B20 OsSi: calculated and measured properties

Band gap. Calculations give 0.50 eV with GGA-PBEsol, 0.62 eV with r²SCAN, 0.52 eV with DD-RSH-CAM with spin-orbit coupling, on the r2SCAN structure, 0.98 eV with HSE06@PBE, 1.82 eV with PBE0, 1.14 eV with HSE, 1.13 eV with HSE06+D3, 0.51 eV with revTPSS, 0.83 eV with GW (G₀W₀@PBEsol), 0.52 eV with OFR2, 0.51 eV with GGA-PBE, 0.84 eV with GW (G₀W₀@PBE), 0.61 eV with r2SCAN+rVV10 and 0.60 eV with mBJ. Measurements give 0.34 eV (direct).

Density. Calculations give 13.17 g/cm³ with GGA-PBE, 13.6 g/cm³ with r2SCANh, 13.57 g/cm³ with r2SCAN+rVV10, 13.62 g/cm³ with HSE, 13.46 g/cm³ with r²SCAN and 13.54 g/cm³ with GGA-PBEsol. In the lab it is 13.71 g/cm³ (FeSi type).

Formation energy. Calculations give -0.517 eV/atom with HSE, -0.312 eV/atom with OFR2, -0.396 eV/atom with DFT-LDA, -0.376 eV/atom with r²SCAN, -0.343 eV/atom with BEEF-vdW, with its ensemble's spread, -0.551 eV/atom with PBE0, -0.409 eV/atom with GGA-PBEsol, -0.363 eV/atom with PET-MAD (a learned potential that was trained on r2SCAN), at its own relaxed structure and not DFT's, -0.374 eV/atom with r2SCAN+rVV10, -0.614 eV/atom with HSE06+D3, -0.227 eV/atom with rVV10, -0.357 eV/atom with PET-OMat (a learned potential that was trained on PBE), at its own relaxed structure and not DFT's, -0.254 eV/atom with r2SCAN-L and -0.348 eV/atom with GGA-PBE. In the lab it is -65.2 kJ/mol, or -0.338 eV/atom (formation enthalpy, 298 K).